Cs₃Ca₂I₂Cl₅ (No. 139)
functional: r2SCAN + SOC
valence-band spin splitting: 0.00 meV
spin-splitting parameter α of the valence band: 0.00 eV Å
SOC-induced conduction-band spin splitting: 0.00 meV
k-linear conduction-band spin-splitting coefficient: 0.00 eV Å

CaF2-type UN₂
functional: r2SCAN + SOC
valence-band spin splitting: 0.00 meV
spin-splitting parameter α of the valence band: 0.00 eV Å
SOC-induced conduction-band spin splitting: 0.00 meV
k-linear conduction-band spin-splitting coefficient: 0.00 eV Å

Li₂AgAsO₄ (No. 121)
functional: r2SCAN + SOC
valence-band spin splitting: 65 meV
SOC-induced conduction-band spin splitting: 0.00 meV

Ba₂Ta₆O₁₅(TeO₃)₂ (No. 12)
functional: r2SCAN + SOC
valence-band spin splitting: 0.00 meV
spin-splitting parameter α of the valence band: 0.00 eV Å
SOC-induced conduction-band spin splitting: 0.00 meV
k-linear conduction-band spin-splitting coefficient: 0.00 eV Å

CuGa₆Sb₇Te₈Cl₂₄ (No. 2)
functional: r2SCAN + SOC
valence-band spin splitting: 0.00 meV
spin-splitting parameter α of the valence band: 0.00 eV Å
SOC-induced conduction-band spin splitting: 0.00 meV
k-linear conduction-band spin-splitting coefficient: 0.00 eV Å

AgBi₂RhO₆ (No. 146)
functional: r2SCAN + SOC
valence-band spin splitting: 81 meV
spin-splitting parameter α of the valence band: 0.45 eV Å
SOC-induced conduction-band spin splitting: 61 meV
k-linear conduction-band spin-splitting coefficient: 0.44 eV Å

C₂₂H₁₉NOSe (No. 1)
functional: r2SCAN + SOC
valence-band spin splitting: 16 meV
spin-splitting parameter α of the valence band: 0.07 eV Å
SOC-induced conduction-band spin splitting: 0.00 meV

Mg(NH3)2Cl2 (Imma)
functional: r2SCAN + SOC
valence-band spin splitting: 0.00 meV
spin-splitting parameter α of the valence band: 0.00 eV Å
SOC-induced conduction-band spin splitting: 0.00 meV
k-linear conduction-band spin-splitting coefficient: 0.00 eV Å

SnP2Se3S3 (R3)
functional: r2SCAN + SOC
valence-band spin splitting: 12 meV
SOC-induced conduction-band spin splitting: 0.00 meV
k-linear conduction-band spin-splitting coefficient: 0.23 eV Å

BaLa₂O₄ (No. 15)
functional: r2SCAN + SOC
valence-band spin splitting: 0.00 meV
spin-splitting parameter α of the valence band: 0.00 eV Å
SOC-induced conduction-band spin splitting: 0.00 meV
k-linear conduction-band spin-splitting coefficient: 0.00 eV Å

C₆H₁₄O₆ (No. 4)
functional: r2SCAN + SOC
valence-band spin splitting: 1 meV
SOC-induced conduction-band spin splitting: 0.00 meV

InF₃ (No. 221)
functional: r2SCAN + SOC
valence-band spin splitting: 0.00 meV
spin-splitting parameter α of the valence band: 0.00 eV Å
SOC-induced conduction-band spin splitting: 0.00 meV
k-linear conduction-band spin-splitting coefficient: 0.00 eV Å

ordered Mg₀.₂Cd₀.₈O (No. 139)
functional: r2SCAN + SOC
valence-band spin splitting: 0.00 meV
spin-splitting parameter α of the valence band: 0.00 eV Å
SOC-induced conduction-band spin splitting: 0.00 meV
k-linear conduction-band spin-splitting coefficient: 0.00 eV Å

K₂TaF₇ (No. 62)
functional: r2SCAN + SOC
valence-band spin splitting: 0.00 meV
spin-splitting parameter α of the valence band: 0.00 eV Å
SOC-induced conduction-band spin splitting: 0.00 meV
k-linear conduction-band spin-splitting coefficient: 0.00 eV Å

C₁₁H₈FNO (No. 2)
functional: r2SCAN + SOC
valence-band spin splitting: 0.00 meV
spin-splitting parameter α of the valence band: 0.00 eV Å
SOC-induced conduction-band spin splitting: 0.00 meV
k-linear conduction-band spin-splitting coefficient: 0.00 eV Å

FrBi2F7 (Cmmm)
functional: r2SCAN + SOC
valence-band spin splitting: 0.00 meV
spin-splitting parameter α of the valence band: 0.00 eV Å
SOC-induced conduction-band spin splitting: 0.00 meV
k-linear conduction-band spin-splitting coefficient: 0.00 eV Å

K₃Li₂PdF₉ (No. 164)
functional: r2SCAN + SOC
valence-band spin splitting: 0.00 meV
spin-splitting parameter α of the valence band: 0.00 eV Å
SOC-induced conduction-band spin splitting: 0.00 meV
k-linear conduction-band spin-splitting coefficient: 0.00 eV Å

RaGaAtO₆ (No. 149)
functional: r2SCAN + SOC
valence-band spin splitting: 120 meV
SOC-induced conduction-band spin splitting: 0.00 meV

LiZnP3O9 (P212121)
functional: r2SCAN + SOC
valence-band spin splitting: 3 meV
SOC-induced conduction-band spin splitting: 0.00 meV

CsAlS₃ (No. 9)
functional: r2SCAN + SOC
valence-band spin splitting: 0.00 meV
SOC-induced conduction-band spin splitting: 6 meV

C₁₆H₂₆N₂S₂ (No. 2)
functional: r2SCAN + SOC
valence-band spin splitting: 0.00 meV
spin-splitting parameter α of the valence band: 0.00 eV Å
SOC-induced conduction-band spin splitting: 0.00 meV
k-linear conduction-band spin-splitting coefficient: 0.00 eV Å

Mg₂SnBr₆ (No. 162)
functional: r2SCAN + SOC
valence-band spin splitting: 0.00 meV
spin-splitting parameter α of the valence band: 0.00 eV Å
SOC-induced conduction-band spin splitting: 0.00 meV
k-linear conduction-band spin-splitting coefficient: 0.00 eV Å

Cs3PaTe8 (I-42m)
functional: r2SCAN + SOC
valence-band spin splitting: 0.00 meV
spin-splitting parameter α of the valence band: 0.09 eV Å
SOC-induced conduction-band spin splitting: 25 meV
k-linear conduction-band spin-splitting coefficient: 0.15 eV Å

LuMoO₄Br (No. 2)
functional: r2SCAN + SOC
valence-band spin splitting: 0.00 meV
spin-splitting parameter α of the valence band: 0.00 eV Å
SOC-induced conduction-band spin splitting: 0.00 meV
k-linear conduction-band spin-splitting coefficient: 0.00 eV Å